anatase TiO2 with 3 Ge for Ti in 8 formula units, one quasi-random cell, stress-free, space group P2, the ideal anatase cell's axes a ≤ b, single domain at 0 K and fixed strain by DFT-PBEsol (remark: the same calculation in r2SCAN+rVV10 missed its lab check) => average static dielectric constant 25.8, static relative permittivity along the a axis 28.3, zero-frequency dielectric constant for E ∥ b 28.3, total (ionic + electronic) dielectric constant in the c direction 20.9
amorphous InGaZnO_x (In/Ga/Zn molar ratio 1/2/1), O atom (bonded to 1 In, 1 Ga and 1 Zn; 2.84 Å from the defect) at an O vacancy holding two H (charge +2; as one H on metal and a hydroxyl; the missing O was bonded to 1 In, 2 Ga and 1 Zn; nearest metals Ga at 1.7 Å, Ga at 2.2 Å, In at 2.4 Å, Zn at 2.5 Å and Zn at 3.6 Å) by LAK on r²SCAN geometries (remark: such values missed their lab check; a learned potential made the glass) => ¹⁷O C_Q 4.71 MHz